Simulation summary

Compound & Case & Functional & Remark & ΔE$_{elec}$ (doublet − quartet) [eV] \\
\hline
gaseous WCl3(NH2)⁻ & quartet, anion of: amidotrichlorotungsten & PBE0-D3(BJ)//ωB97X-D3(BJ) & the doublet is spin-contaminated, so the true gap may differ much & 0.33 \\
gaseous FeI2(CO)2⁺ & quartet, rearranged, cation of: dicarbonyldiiodoiron & r2SCAN-D4//ωB97X-D3(BJ) & the doublet is spin-contaminated, so the true gap may differ much & 0.23 \\
gaseous RhBr⁺ & quartet, cation of: rhodium monobromide & ωB97M-V//ωB97X-D3(BJ) & the doublet is spin-contaminated, so the true gap may differ much & 0.27 \\
gaseous Rh(EtCp)⁻ & quartet, anion of: (ethylcyclopentadienyl)rhodium & r2SCAN-D4//ωB97X-D3(BJ) & the doublet is spin-contaminated, so the true gap may differ much & 0.41 \\
gaseous WH2Cl2⁻ & quartet, anion of: dichlorodihydridotungsten & PBE0-D3(BJ)//ωB97X-D3(BJ) & the doublet is spin-contaminated, so the true gap may differ much & 0.44 \\
gaseous RhBr2 & name: rhodium dibromide & B2GP-PLYP-D3(BJ)//ωB97X-D3(BJ) & the doublet is spin-contaminated, so the true gap may differ much & 0.34 \\
gaseous MoCl2(NCMe)⁻ & quartet, anion of: (acetonitrile)dichloromolybdenum & r2SCAN-D4//ωB97X-D3(BJ) & a ground state's spin is unsure & 0.08 \\
gaseous Nb(NtBu)Cl⁻ & quartet, anion of: (tert-butylimido)chloroniobium & PBE0-D3(BJ)//ωB97X-D3(BJ) & the doublet is spin-contaminated, so the true gap may differ much; a ground state's spin is unsure & 0.33 \\